Simulation summary

sapphire (Al2O3), F_O–C_Al, charge +3, C1 symmetry | PBEsol at r2SCAN's lattice | ⟨d(C–O)⟩ over 3 O neighbors of the defect C: 1.302 Å | ⟨d(F–Al)⟩ over 2 Al neighbors of the defect F: 1.874 Å
4H-SiC (P63mc), Au_Si center, 4H polytype, charge +1, spin 1, on the hexagonal site of Si, about Cs symmetry, nucleus: C with 4 Si at 1.88 to 1.89 Å, 2.92 Å from the atom with the most spin | HSE (remark: the ground state is unsure) | ¹³C hyperfine A-tensor eigenvalue closest to zero: 4.24 MHz | intermediate-magnitude principal value of the ¹³C hyperfine tensor: 4.31 MHz | A(¹³C) principal value (largest in magnitude): 9.70 MHz | core-polarization correction to the ¹³C Fermi-contact hyperfine coupling: -1.78 MHz
Al(acac)(CH3)2* = Al(CH3)2* + acac* on Ni2Al3(10-11) (Al-terminated), acac: acetylacetonate | rev-vdW-DF2 (remark: DFT didn't follow the whole path) | Al–O distance in the transition state, breaking bond: 2.82 Å | TS imaginary mode frequency with a frozen slab (absolute value): 27 cm-1 | q_ads(TS), net Bader charge: -1.99 e | zero-point energy contribution to the forward activation barrier: -0.06 eV
rearranged bare-surface C54-TiSi2(001) with 15.3 O atoms per nm² adsorbed, 1.57 nm² cell | RPBE//r2SCAN+rVV10 (remark: a rebuilt layer, which a real surface needn't reach) | E_vac − EF: 4.51 eV | work function change upon surface modification: 0.21 eV
CHCHCHCCHCH* + O* -> CHCHCCHCCH* + OH* on Rh (100) | optB88-vdW//rev-vdW-DF2 (remark: not checked against measurements) | ΔrE for separately adsorbed species: -0.22 eV
gaseous WSCl3, name: trichlorosulfidotungsten | binary-encounter-Bethe (BEB) theory on G0W0 levels//ωB97X-D3(BJ) (remark: not checked against measurements) | Maxwellian-averaged ionization rate coefficient at an electron temperature of 2 eV: 5.4e-16 m³/s | Maxwellian-averaged ionization rate coefficient at an electron temperature of 3 eV: 4.3e-15 m³/s | Maxwellian-averaged ionization rate coefficient at an electron temperature of 5 eV: 2.8e-14 m³/s | Maxwellian-averaged ionization rate coefficient at an electron temperature of 10 eV: 1.4e-13 m³/s
(101)-oriented alpha-cristobalite SiO2 with 4.9 surface NH2 sites per nm², band of the antisymmetric Si-C stretch of CH3 bonded to Si (mixed with the symmetric Si-N stretch of NH bonded to two Si; the higher in wavenumber of 2 such; one mode per cell) at the reacting site after the step N-H* + SiMe3(NMe2) → N-SiMe3* + HNMe2, 1.6 nm² cell | rev-vdW-DF2 (remark: not checked against measurements; one of several forms of this termination; the product may have lower forms) | infrared intensity per cell for polarization perpendicular to the surface: 0.0 km/mol
amorphous In-Ga-Zn oxide (In:Ga:Zn = 1:3:2), Zn atom (bonded to 5 O; 3.60 Å from the defect) at an O vacancy with one H 3.9 Å away (charge -1; as H on metal; the missing O was bonded to 2 Ga and 1 Zn; the metals nearest to the vacant site are Zn at 1.2 Å, Ga at 1.8 Å, Ga at 2.2 Å, Zn at 3.1 Å and Zn at 3.6 Å) | HSE06 on r2SCAN geometries (remark: such values missed their lab check; a learned potential made the glass; metals trap two of the electrons, and in HSE06 such forms are almost never as stable as charge +1; includes a lasting rearrangement of the glass; the sign means little, as η is near 1) | ⁶⁷Zn quadrupole coupling constant (C_Q): -14.0 MHz
diamond-cubic Ge, S_Ge–N_Ge, in its lowest form at each charge | HSE | lowest eigenvalue of the elastic dipole tensor in charge state +1, with the Fermi level at the VBM (positive for lattice expansion): -16.6 eV | middle principal elastic dipole moment at charge +1, Fermi level at VBM (sign convention: positive expands the crystal): -16.6 eV | largest principal value of the elastic dipole tensor in charge state +1 with the Fermi level at the VBM (positive for lattice expansion): 6.8 eV
wurtzite GaN (P63mc), Zn on Ga's site next to a vacancy of Ga, net spin 2 μB at charge -2 and 1 μB at charge -3, in a metastable form at charge -3 | DD-r2SCAN (remark: the pair isn't bound at some charges; such values missed their lab check) | Franck–Condon relaxation energy in charge state -2 after a vertical transition from charge state -3: 0.61 eV | HR factor, q = -2, starting at the q = -3 geometry: 14 | energy of the effective phonon mode at charge -2, 1D configuration coordinate for the -2/-3 transition: 37 meV | Franck–Condon relaxation energy in charge state -3 after a vertical transition from charge state -2: 0.67 eV | HR factor, q = -3, starting at the q = -2 geometry: 15 | energy of the effective phonon mode at charge -3, 1D configuration coordinate for the -2/-3 transition: 40 meV
C diffusion along the Σ11 (113)[1-10] symmetric tilt grain boundary in fcc Au | r²SCAN (remark: this method missed its lab check) | energy difference between substitutional C and the most stable state of C there: 0.26 eV | energy of C in the interstitial position above its ground-state configuration there: 0.00 eV
F-43m InSb host with cadmium incorporated at 3.12% of the indium lattice positions (4.5×10²⁰ cm⁻³), periodic array of neutral dopants, at the undoped r2SCAN+rVV10 lattice, no spin-orbit coupling | HSE06 on r2SCAN geometries (remark: not checked against measurements) | Fermi energy below the valence band edge for jellium doping of the pure host to the same hole density: 0.205 eV
gas-phase ligand-exchange reaction TiH3I + SiH4 → TiH4 + SiH3I | ωB97M-V//ωB97X-D3(BJ) | ratio of the Eckart tunneling-corrected to the uncorrected rate constant for the highest TS at 100 °C: 1 | ratio of the Eckart tunneling-corrected to the uncorrected rate constant for the highest TS at 200 °C: 1 | ratio of the Eckart tunneling-corrected to the uncorrected rate constant for the highest TS at 300 °C: 1 | ratio of the Eckart tunneling-corrected to the uncorrected rate constant for the highest TS at 400 °C: 1
polar orthorhombic (Pca2_1) Hf0.5Zr0.5O2, Gd on 6.25% of cation sites, Si on 3.12% of cation sites, compensating O vacancies on 1.56% of O sites, stress-free, one quasi-random Zr15Hf14Gd2SiO63 cell | HSE (remark: not checked against measurements) | unit-cell parameter a: 5.270 Å | unit-cell parameter b: 5.070 Å | cell length c: 5.099 Å
γ-InSe (R3m), interstitial Ni | r2SCAN+rVV10 | nearest-neighbour Ni–Se distance, charge state +1: 2.46 Å
bare TiN(100), etch step *NH2 + *NH → *N + NH3(g) (NH3 forming from NH2 and a neighbouring NH; once the site has reacted with 3 HCl), 1.16 nm² cell | r2SCAN+rVV10 (remark: not checked against measurements; other bonds change too; the initial surface may have a lower form; the reference surface relaxed to a lower form) | overall reaction energy to the desorbed products: 0.27 eV
gas-phase protolysis Pt(CH3)2(cod) + CH3SH → Pt(CH3S)(CH3)(cod) + CH4, cod: 1,5-cyclooctadiene | r2SCAN-D4//ωB97X-D3(BJ) (remark: the same calculation in ωB97M-V missed its lab check on activation energies) | ΔH‡ (298 K, singlet path, vs. separated reactants): 84.9 kJ mol⁻¹
CH3CH(CH2)CH3(ads) → CH3C(CH2)CH3(ads) + H(ads) on θ-CuAl2(001) (Al termination, N precoverage 8.2 nm⁻²), 1.46 nm² cell | RPBE//rev-vdW-DF2 (remark: the surface itself rearranges; the layer rearranges into a higher form than its reference, and a lower one may exist; the layer has a lower arrangement that the search missed; the search may have missed a lower arrangement of the layer; may include a further rebuilding of the surface) | activation energy from the adsorbed reactant: 1.20 eV
Ta–O bond cleavage in TaO(OH)2-OTaO(OH)2 (a cluster model of Ta2O5) by HF2⁻ in aqueous solution, 4 further explicit waters, etchant at 1 mol/L, a path on which the metal first binds the new group | ωB97M-V/C-PCM//B3LYP-D4 (remark: this method missed its lab check; includes the metal's uptake of water; the metal may hold too few waters; forms with a further bridge, which can be much lower, were left out) | ΔG‡ of TS4 (Ta–O bond scission) measured from the separated reactants at 25 °C: -148.2 kJ mol⁻¹ | G(product complex) − G(separated reactants) at 25 °C: -197.8 kJ mol⁻¹
zircon-type HfSiO4, Al_Si–Al_Si, charge -1, spin 1/2, about Cs symmetry, nucleus: Al with 4 O at 1.72 to 1.73 Å, part of the defect, 3.29 Å from the atom with the most spin | PBEsol on HSE06 geometries (remark: this charge is never the stable one) | e²qQ/h of ²⁷Al: -9.47 MHz | Voronoi spin population of the atom: -0.002 electrons
bare rutile TiO2(110), ordered monolayer of the carboxylic acid C12H24O2 (R-COOH → RCOO* + H*, R = undecyl, H* on a surface anion), 3.49 molecules per nm², 2 per cell | optB88-vdW on rev-vdW-DF2 geometries (remark: this kind of calculation missed its lab check; sensitive to the slab's thickness; such changes were mostly too negative) | work function shift ΔΦ on coating (vacuum-level step, excluding band bending): -1.22 eV
wurtzite AlN (P63mc), Zn_Al–Ga_Al, charge -1, atom: Zn with 4 N at 2.01 to 2.03 Å, part of the defect | r²SCAN | ground-state Bader charge of Zn: 1.08 e
a-In–Ga–Zn–O with cation ratio In:Ga:Zn = 4:1:1, In atom (bonded to 6 O; 3.51 Å from the defect) at an O vacancy holding one H (charge -1; as H on metal; the missing O was bonded to 3 In; nearest metals In at 2.0 Å, In at 2.1 Å, In at 2.3 Å, In at 3.1 Å and In at 3.3 Å) | r²SCAN (remark: such values missed their lab check, which had only other elements; a learned potential made the glass; metals trap two of the electrons, and in HSE06 such forms are almost never as stable as charge +1; includes a lasting rearrangement of the glass) | ¹¹⁵In quadrupolar coupling constant C_Q: -192 MHz | electric field gradient asymmetry parameter: 0.72
Ru(0001) slab with an ordered (2×2) overlayer of O adatoms in threefold hcp positions (¼ monolayer), N atom (bonded to 2 C and Si) of intact adsorbed SiH2(NEt2)2, coverage 0.57 per nm² | r2SCAN+rVV10 (remark: partly dissociated, with a bond stretched by over 18%; at best metastable, as a reacted form is lower; a bond of the surface opens) | N–C bond length: 1.47 Å | N–Si bond length: 1.71 Å | vertical distance above the highest heavy atom of the adsorbate-free surface: 2.0 Å